Computed values

## Re2RuB (C2/m)
time-dependent LDA results
main peak of electron energy loss by TDDFT: 29.2 eV

## Rb<sub>2</sub>AgPdCl<sub>5</sub> (P4/mmm, No. 123)
r2SCAN results
mean electron effective mass: 0.52 electron masses

## D022 ZrAl3 (I4/mmm)
r2SCAN results
phonon-limited resistivity at 300 K along the best direction in r2SCAN: 10.96 μΩ cm
ratio of the highest to the lowest resistivity by direction in r2SCAN: 1.08
phonon-limited resistivity at 77 K by Ziman's formula in r2SCAN: 1.09 μΩ cm
rise of the phonon-limited resistivity with temperature at 300 K in r2SCAN: 0.40 % per K
Drude lifetime of the electrons at 300 K in r2SCAN: 19.3 fs
plasma energy in r2SCAN: 4.75 eV

## YCu<sub>4</sub>In (F-43m, No. 216)
r2SCAN results
volume: 15.4 Å³ per atom

## Tl3OBr (P63/mmc)
r2SCAN+rVV10 results
density-of-states mass of the electrons: 0.85 mₑ
electron mass in the lightest direction: 0.20 mₑ
electron mass in the heaviest direction: 2.05 mₑ
electrons' distance to the next band at their edge: 0.40 eV
density-of-states mass of the holes: 1.08 mₑ
hole mass in the lightest direction: 0.34 mₑ

## ordered AgTe<sub>0.25</sub>S<sub>1.75</sub> (R3, No. 146), wavelength: 633, thickness: 200
PBEsol, from the optical spectrum results
plasma energy of the free electrons: 4.08 eV

## MoSe<sub>3</sub> (P2<sub>1</sub>/m, No. 11)
r2SCAN+rVV10 results
density: 6.35 g/cm³
energy above competing phases: 253 meV/atom
cohesive energy: 3.84 eV/atom
states at Fermi level: 0.39 per eV per atom

## anticotunnite Cs<sub>2</sub>Se
r2SCAN+rVV10, averaged at 300 K results
mean hole mass: 2.34 mₑ

## NaTlPtS<sub>2</sub> (Cmc2<sub>1</sub>, No. 36)
PBE results
static dielectric constant: 23.6

## Al1 C1 F4 Mg1 N2 Na1 (Pnma, #62)
r2SCAN results
electronic permittivity by r2SCAN: 2.32

## LiHoS2 (R-3m)
r2SCAN+rVV10 results
formation energy: -2.15 eV per atom

## Mg<sub>2</sub>OsH<sub>6</sub> (P-3m1, No. 164)
r2SCAN results
formation energy: -0.28 eV per atom